First-principles data

Task: estimate the HSEsol result for Cs7LiPt4Br8Cl16 in P2.
Answer: calculated density 4.36 g/cm^3 and energy relative to competing phases 20 meV atom⁻¹

Task: estimate the r²SCAN result for Li2MgO2 in P-3m1.
Answer: calculated density 2.77 g/cm^3, energy relative to competing phases 29 meV atom⁻¹ and crystal binding energy relative to isolated atoms 4.46 eV per atom

Task: estimate the r²SCAN result for monoclinic Hf3PdGe3 in C2/m.
Answer: calculated density 11.51 g/cm^3, energy relative to competing phases 60 meV atom⁻¹, crystal binding energy relative to isolated atoms 5.68 eV per atom and total density of states (TDOS) at E_F 0.36 per eV per atom

Q: What does r²SCAN give for rhombohedral Gd2Y3Sc27O48 in R-3?
A: The calculated density is 4.29 g/cm^3, the energy relative to competing phases is 27 meV atom⁻¹ and the crystal binding energy relative to isolated atoms is 7.14 eV per atom.

Task: estimate the r²SCAN result for Sc3Si2S in Pmmn.
Answer: calculated density 3.44 g/cm^3, crystal binding energy relative to isolated atoms 5.35 eV per atom and total density of states (TDOS) at E_F 0.543 per eV per atom

Q: What does r²SCAN give for cubic Er2Pd6Be in Fm-3m?
A: The calculated density is 11.33 g/cm^3, the energy relative to competing phases is -68 meV atom⁻¹ and the total density of states (TDOS) at E_F is 0.27 per eV per atom.

Task: estimate the r²SCAN result for monoclinic Hf6PtC4Cl3 in C2/m.
Answer: calculated density 10.49 g/cm^3, energy relative to competing phases 98 meV atom⁻¹, crystal binding energy relative to isolated atoms 6.90 eV per atom and total density of states (TDOS) at E_F 0.17 per eV per atom

Q: What does r²SCAN give for triclinic Na14LiCuSi16O16N16 in P1 (no spin)?
A: The calculated density is 2.98 g/cm^3 and the crystal binding energy relative to isolated atoms is 5.26 eV per atom.

In the lab, Cu2S (chalcocite, monoclinic, P21/c) shows a density of 5.6 g/cm³. In the lab, Cu2S (phase not stated) shows a cohesive energy of 3.55 eV per atom (heats of formation).
Task: estimate the r²SCAN result for Cu2S in P21.
Answer: calculated density 5.92 g/cm^3, energy relative to competing phases 45 meV atom⁻¹ and crystal binding energy relative to isolated atoms 3.75 eV per atom

Q: What does r²SCAN give for Gd2Pd2O7 in Imma?
A: The calculated density is 7.96 g/cm^3, the energy relative to competing phases is 58 meV atom⁻¹ and the crystal binding energy relative to isolated atoms is 5.30 eV per atom.

Task: estimate the r²SCAN result for orthorhombic Sc2W5B7 in Cmcm.
Answer: calculated density 11.91 g/cm^3, energy relative to competing phases 18 meV atom⁻¹, crystal binding energy relative to isolated atoms 7.10 eV per atom and total density of states (TDOS) at E_F 0.23 per eV per atom

Task: estimate the r²SCAN result for triclinic (NH4)4KMgZn6In2F21 in P1.
Answer: calculated density 4.02 g/cm^3, energy relative to competing phases 15 meV atom⁻¹ and crystal binding energy relative to isolated atoms 3.62 eV per atom

Q: What does r²SCAN give for monoclinic CsLi17Nb18O36 in Pm?
A: The calculated density is 5.71 g/cm^3, the energy relative to competing phases is 29 meV atom⁻¹ and the crystal binding energy relative to isolated atoms is 5.97 eV per atom.

Q: What does r2SCAN+rVV10 give for WC-type hafnium monosulfide?
A: The calculated density is 10.30 g/cm^3, the energy relative to competing phases is -175 meV atom⁻¹, the crystal binding energy relative to isolated atoms is 6.62 eV per atom and the total density of states (TDOS) at E_F is 0.06 per eV per atom.

Task: estimate the r²SCAN result for orthorhombic K8Ba3PbIr4O16 in Fmm2.
Answer: calculated density 5.68 g/cm^3 and energy relative to competing phases 16 meV atom⁻¹

In experiments on CoO (Fm-3m), the cohesive energy is 911.8 kJ/mol (298 K). In experiments on CoO (cubic, Fm-3m), the density is 6.43 g/cm³.
Task: estimate the r²SCAN result for wurtzite cobalt(II) oxide in P6_3mc.
Answer: calculated density 5.40 g/cm^3 and crystal binding energy relative to isolated atoms 4.89 eV per atom